Simulation summary

DFT-r2SCAN predicts that slip by 1/2[1-10] on the (111) plane in silicon carbide (space group F-43m) (shuffle plane, 2% in-plane biaxial compression) (remark: not checked against measurements) has a unstable stacking fault energy (also relaxed sideways) of 3710 mJ/m² and a fraction of the slip at the energy's maximum (also relaxed sideways) of 0.5.
LDA on r2SCAN geometries gives slip by 1/2[1-10] on the (111) plane in nickel disilicide (space group Fm-3m) (interplanar spacing at the slip plane 1.55 Å, 3% compressive strain normal to the slip plane, work against the constant normal stress included) (remark: not checked against measurements) a unstable stacking fault energy (relaxed only along the normal) of 1513 mJ/m².